Computed values

Compound & Space group & System & Method & Remark & Result \\
\hline
cubic TiN & Fm$\bar{3}$m, no. 225 & type-B close-packed step edge with a triangular microfacet on the N-terminated (111) face, unreconstructed, one layer high, from the vicinal (332) surface with terraces 13.8 Å wide, second lowest-energy edge termination in PBEsol at midway chemical potentials, whose least coordinated atom is N with 2 neighbours, with 0.33 more N atoms per period than the crystal and its terraces would have & RPBE on rescaled PBEsol geometries & the same calculation in r2SCAN+rVV10 missed its lab check; a single point with large forces left, so relaxing it would change the energy; may include a rearrangement that the flat terrace's cell can't make; the unreconstructed terrace may be unstable against steps & formation energy per step period at the center of the chemical potential range bounded by the pure elements 1853 meV; E$_{step}$ per unit length (μ midway between the pure-element limits) 612.1 meV/Å; E$_{step}$ per period (Ti-rich, μ_Ti = μ of pure Ti) 2364 meV; E$_{step}$ per period (N-rich, μ_N = μ of pure N) 1341 meV \\
(Ca, Si)-codoped w-GaN with Ca on 8.33% and Si on 8.33% of cation sites & - & (0001) film at -2% biaxial strain, one quasi-random Ga40Ca4Si4N48 cell & r²SCAN+rVV10 & - & Bader charge of Ga (average) 1.66 e; Bader charge of Ca (average) 1.43 e; Bader charge of Si (average) 3.14 e; Bader charge of N (average) -1.77 e \\
amorphous SiO$_2$ network averaging 1/6 OH group per Si atom (model stoichiometry Si$_{36}$O$_{75}$H$_6$) & - & reaction Si-O + HCl → Si-Cl + H-O of one molecule with one Si-O bond, at one 1.64 Å bond picked as typical, with the attacked Si bonded to 4 O, and the leaving O to 2 Si at an angle of 132° to the bond, with the molecule beside it, before it reacts & r²SCAN+rVV10 & the glass is a bond-switching model & net atomic charge on the attacked Si (Bader) 3.27 e; Bader charge of the leaving oxygen -1.63 e; net Bader charge on the reacting molecule's Cl -0.33 e; QTAIM charge of the transferred H atom 0.34 e \\
monoclinic HfO$_2$ & - & substitutional molybdenum on the hafnium site (MoHf), net spin 1 μB at charge +1 and 2 μB at charge 0 & HISS & the host also self-traps holes; such values missed their lab check & E$_{em}$ for hole capture at q = 0 (vertical, if radiative) 1.81 eV; vertical absorption energy for exciting a valence band electron to the defect at charge +1 4.01 eV \\
aqueous species Ta(C$_4$H$_3$O$_6$)(OH)$_3$⁻ & - & distorted octahedral, singlet, ligand bound by 1 alcohol O and 2 carboxyl O, protonated at alcohol O; ligand, in any protonation state: L-tartrate & ωB97M-V/SMD//B3LYP-D4 with no outer waters & - & Wiberg bond order from Ta to the ligand's alcohol O 0.77; WBI_min(Ta–O_carboxyl) 0.41; max WBI(Ta–O_carboxyl) 0.45; Ta–OH Wiberg bond index (min) 0.91; max Wiberg BO for Ta–hydroxo bonds 0.94 \\
clean (110) surface of molybdenum & - & reaction MoO2Cl2 → MoOCl2* + O* at a full inhibitor layer of methanethiol (bound by MeSH → CH3S* + ½ H2; 7.8 per nm²), 1.54 nm² cell, gas at 10 Pa & transition-state theory on rev-vdW-DF2//r²SCAN+rVV10 & not checked against measurements; from a constrained structure, not a true saddle; the adsorbed precursor is ionized, so this holds only at about one per cell; the product can fall back, so it assumes a further step that takes 1 s; the top may be a constrained point on the way into the layer; with estimated vibrations & log10 of the net rate per site in s⁻¹ at 250 °C, for this reaction in the absence of competing ones -3.0; log10 of the net rate per site in s⁻¹ at 400 °C, for this reaction in the absence of competing ones -5.5; log10 of the net rate per site in s⁻¹ at 550 °C, for this reaction in the absence of competing ones -7.1 \\
product complex of the gas-phase ligand exchange SiH3N(CH3)2 + Zn(C2H5)2 → SiH2(CH2CH3)(N(CH3)2) + ZnH(C2H5) & - & singlet & PW6B95-D3(BJ)//ωB97X-D3(BJ) & not checked against measurements & relative enthalpy at 298 K (vs. separated reactants) -65.2 kJ mol⁻¹ \\
gas-phase reaction CH3NH2 → CH2NH + H2 & - & - & rev-vdW-DF2//PBE0-D3(BJ) & the same calculation in ωB97M-V missed its lab check on main-group barriers & enthalpy of activation at 298 K for a single step 391.2 kJ mol⁻¹ \\
polar o-HfO$_2$ with 3.12% of the cations replaced by Ti & - & stress-free, one quasi-random Hf31TiO64 cell, lowest unconstrained path found for polarization reversal in 32 formula units & PBEsol & not checked against measurements & polarization switching barrier 59.0 meV per formula unit \\
bare Ru(0001) & - & band of the bend of CH bonded to two C and Ru (mixed with the bend of NH bonded to C and Ru; C-C stretch of CH bonded to two C and Ru; the 7th highest in wavenumber of 7 such; 5 modes per cell) at the reacting site after the step aniline → NHPh* + H* (aniline dissociates at a bond to H), 1.0 nm² cell & r²SCAN+rVV10 & such values missed their lab check in r2SCAN+rVV10; the product may have lower forms & mean harmonic wavenumber weighted by IR intensity 789 cm-1; ν̃_harm with H replaced by ²H 639 cm-1 \\
wurtzite GaN with Sc on 25% of the cation sites & - & stress-free, one quasi-random Ga36Sc12N48 cell & PBEsol & not checked against measurements & √(C$_{33}$^D/ρ) 7.16 km/s \\
amorphous Al2O3 with 7.2 OH per nm² & - & reaction [C2H5S]* + Mo(CO)6 → [C2H5S]Mo(CO)5* + CO at a full inhibitor layer of ethanethiol (bound by EtSH + OH* → C2H5S* + H2O; 4.5 per nm²), less one molecule per cell,, 1.11 nm² cell & ωB97M-V//r²SCAN+rVV10 & not checked against measurements; one patch of a glass that a learned potential made; the slab has a lower form & E$_{TS}$ relative to the separated reactants 0.53 eV; energy barrier with respect to the adsorbed state 1.28 eV; energy of the adsorbed products relative to the separated reactants -0.18 eV; ΔE$_{rxn}$ (separated reactants → separated products) 0.04 eV \\
surface reaction AlCl(ads) + H(ads) → Al(ads) + HCl(ads) on Co(0001) & - & - & rev-vdW-DF2 & this method puts whole depositions too far uphill & reaction energy with each species adsorbed separately 2.26 eV \\
H/Ge(001)-(2×1), H-covered everywhere but the reaction site & - & reaction SiH2Cl2(g) → SiH2Cl* + Cl* (dissociative adsorption) at the two atoms of one dimer (bare Ge and bare Ge), 2.56 nm² cell & RPBE//r²SCAN+rVV10 & r2SCAN+rVV10 missed its lab check on barriers & activation energy with respect to the adsorbed reactant 0.34 eV; E$_{TS}$ relative to separated reactants 0.55 eV; E$_a$,rev 1.31 eV; overall kinetic barrier (largest cumulative energy climb between any state and a later one) 0.55 eV \\
SiFCH₃* → SiCH₃* + F* on the Si-terminated tetragonal MoSi₂(112) surface & - & - & r²SCAN+rVV10//rev-vdW-DF2 & not checked against measurements; the surface itself rearranges & reaction energy with each species adsorbed separately -0.38 eV \\
elementary step Mo(NH$_2$)F* → Mo(NH$_2$)* + F* on β-Mo$_2$N(001) (Mo/N termination) & - & - & harmonic transition-state theory on r²SCAN+rVV10//rev-vdW-DF2 & the same calculation in rev-vdW-DF2 missed its lab check on barriers; the program warned about an electronic state & log10 k$_f$(200 °C) in s⁻¹ 2.1; log10 k$_f$(300 °C) in s⁻¹ 4.1; log10 k$_f$(400 °C) in s⁻¹ 5.4; log10 of the site-normalized backward rate constant in s⁻¹ at unit coverages, 300 °C 9.9 \\